Simulation summary

chlorinated monoclinic-phase HfO₂(-111), 2.3 nm⁻² terminal Cl plus 6.9 nm⁻² bridging Cl, one impact of a neutral 50 eV Ar atom, θi = 0°, aim point 0.1 Å off the centre of the largest gap between the top atoms, impact parameters 0.14 Å to O (0.6 Å below the top) and 1.89 Å to Hf (0.1 Å below the top), T = 0 K, at the instant of maximum force on the projectile
functional: r²SCAN molecular dynamics
remark: the slab is thin for this impact; one trajectory, not a mean
depth of the projectile (below the host's highest atom, negative above it): -0.55 Å